Calculated properties

Within DFT-r2SCAN, EuSeO3 (space group Pnma, No. 62) is found to have a density-of-states mass of conduction electrons of 5.4 m_0, a 300 K effective density of conduction-band states NC of 3.2e+20 cm⁻³, a splitting between the lowest CB and the next like-spin CB of 0.00 eV, an absolute energy difference between the majority- and minority-spin conduction band edges of 0.07 eV, a hole effective mass of 42 m_0 and a valence-band density-of-states effective mass of 22 m_0.
C7H8N2 (space group I-4, No. 82) was studied in r2SCAN+rVV10, where its density-of-states mass of conduction electrons equals 8.8 m_0, its 300 K effective density of conduction-band states NC equals 6.6e+20 cm⁻³, its energy separation to the next conduction band equals 0.05 eV, its hole effective mass equals 29 m_0, its valence-band density-of-states effective mass equals 23 m_0 and its effective density of states at the valence band edge at 300 K equals 2.7e+21 cm⁻³.
Tl2Cu2NiF6 (space group C2/m, No. 12) was studied in r2SCAN+U, where its density-of-states mass of conduction electrons equals 0.83 m_0, its 300 K effective density of conduction-band states NC equals 1.9e+19 cm⁻³, its splitting between the lowest CB and the next like-spin CB equals 0.28 eV, its hole effective mass equals 36 m_0, its valence-band density-of-states effective mass equals 27 m_0 and its effective density of states at the valence band edge at 300 K equals 3.5e+21 cm⁻³.
K3ScIn2O6 (space group C2/m) was studied in DFT-r2SCAN, where its density-of-states mass of conduction electrons equals 0.40 m_0, its 300 K effective density of conduction-band states NC equals 6.2e+18 cm⁻³, its energy separation to the next conduction band equals 2.01 eV, its hole effective mass equals 3.0 m_0, its valence-band density-of-states effective mass equals 5.2 m_0 and its effective density of states at the valence band edge at 300 K equals 3e+20 cm⁻³.
Ba2AlCrTe5 (space group Cmc21, No. 36) was studied in r2SCAN+rVV10, where its density-of-states mass of conduction electrons equals 1.8 m_0, its 300 K effective density of conduction-band states NC equals 6e+19 cm⁻³, its splitting between the lowest CB and the next like-spin CB equals 0.26 eV, its hole effective mass equals 0.77 m_0, its valence-band density-of-states effective mass equals 1.3 m_0 and its effective density of states at the valence band edge at 300 K equals 3.9e+19 cm⁻³.
CaUNbO6 (space group P-31c, No. 163) was studied in r2SCAN+U, where its density-of-states mass of conduction electrons equals 11 m_0, its 300 K effective density of conduction-band states NC equals 9e+20 cm⁻³, its splitting between the lowest CB and the next like-spin CB equals 0.00 eV, its absolute energy difference between the majority- and minority-spin conduction band edges equals 0.24 eV, its valence-band density-of-states effective mass equals 27 m_0 and its effective density of states at the valence band edge at 300 K equals 3.6e+21 cm⁻³.
Fr2NaGa3F12 (space group R-3m, No. 166) was studied in DFT-r2SCAN, where its density-of-states mass of conduction electrons equals 0.48 m_0, its 300 K effective density of conduction-band states NC equals 8.4e+18 cm⁻³, its energy separation to the next conduction band equals 3.31 eV, its hole effective mass equals 16 m_0, its valence-band density-of-states effective mass equals 25 m_0 and its effective density of states at the valence band edge at 300 K equals 3e+21 cm⁻³.
Within DFT-r2SCAN, Er2Ti2O5S2 (space group I4/mmm, No. 139) is found to have a density-of-states mass of conduction electrons of 2.1 m_0, a 300 K effective density of conduction-band states NC of 7.7e+19 cm⁻³, an energy separation to the next conduction band of 0.02 eV, a hole effective mass of 0.79 m_0, a valence-band density-of-states effective mass of 2.5 m_0 and an effective density of states at the valence band edge at 300 K of 9.8e+19 cm⁻³.
Within r2SCAN+U, Mg30MnTiO32 (space group P4/mmm, No. 123) is found to have a density-of-states mass of conduction electrons of 0.26 m_0, a 300 K effective density of conduction-band states NC of 3.3e+18 cm⁻³, a splitting between the lowest CB and the next like-spin CB of 0.42 eV, an absolute energy difference between the majority- and minority-spin conduction band edges of 0.04 eV, a valence-band density-of-states effective mass of 18 m_0 and an effective density of states at the valence band edge at 300 K of 1.9e+21 cm⁻³.
Within r2SCAN+rVV10, Na2TlInCl6 (space group R3, No. 146) is found to have a density-of-states mass of conduction electrons of 5.8 m_0, a 300 K effective density of conduction-band states NC of 3.5e+20 cm⁻³, an energy separation to the next conduction band of 1.41 eV, a hole effective mass of 4.3 m_0, a valence-band density-of-states effective mass of 9.6 m_0 and an effective density of states at the valence band edge at 300 K of 7.4e+20 cm⁻³.
Mn13Al4Sb2Si2O28 (space group C2/m, No. 12) was studied in r2SCAN+U, where its density-of-states mass of conduction electrons equals 0.30 m_0, its 300 K effective density of conduction-band states NC equals 4.2e+18 cm⁻³, its splitting between the lowest CB and the next like-spin CB equals 1.17 eV, its absolute energy difference between the majority- and minority-spin conduction band edges equals 0.03 eV, its hole effective mass equals 27 m_0 and its valence-band density-of-states effective mass equals 11 m_0.
Co2CrS4 (space group Imma, No. 74) was studied in DFT-r2SCAN, where its density-of-states mass of conduction electrons equals 2.0 m_0, its 300 K effective density of conduction-band states NC equals 6.9e+19 cm⁻³, its splitting between the lowest CB and the next like-spin CB equals 0.00 eV, its hole effective mass equals 0.64 m_0, its valence-band density-of-states effective mass equals 1.4 m_0 and its effective density of states at the valence band edge at 300 K equals 4.1e+19 cm⁻³.
Within DFT-r2SCAN, YScUO6 (space group P-31c, No. 163) is found to have a density-of-states mass of conduction electrons of 47 m_0, a 300 K effective density of conduction-band states NC of 8.1e+21 cm⁻³, an energy separation to the next conduction band of 0.00 eV, a hole effective mass of 2.3 m_0, a valence-band density-of-states effective mass of 2.4 m_0 and an effective density of states at the valence band edge at 300 K of 9.2e+19 cm⁻³.
GaNb3O9 (space group Pmc21, No. 26) was studied in DFT-r2SCAN, where its density-of-states mass of conduction electrons equals 2.9 m_0, its 300 K effective density of conduction-band states NC equals 1.3e+20 cm⁻³, its energy separation to the next conduction band equals 0.00 eV, its hole effective mass equals 2.6 m_0, its valence-band density-of-states effective mass equals 5.2 m_0 and its effective density of states at the valence band edge at 300 K equals 3e+20 cm⁻³.
Within r2SCAN+rVV10, C22H13IO2 (space group P-1, No. 2) is found to have a density-of-states mass of conduction electrons of 5.0 m_0, a 300 K effective density of conduction-band states NC of 2.8e+20 cm⁻³, an energy separation to the next conduction band of 0.02 eV, a hole effective mass of 31 m_0, a valence-band density-of-states effective mass of 12 m_0 and an effective density of states at the valence band edge at 300 K of 1.1e+21 cm⁻³.
CaMn2(P2O7)2 (space group P1, No. 1) was studied in r2SCAN+U, where its density-of-states mass of conduction electrons equals 5.2 m_0, its 300 K effective density of conduction-band states NC equals 3e+20 cm⁻³, its splitting between the lowest CB and the next like-spin CB equals 0.45 eV, its absolute energy difference between the majority- and minority-spin conduction band edges equals 2.01 eV, its hole effective mass equals 7.2 m_0 and its valence-band density-of-states effective mass equals 7.0 m_0.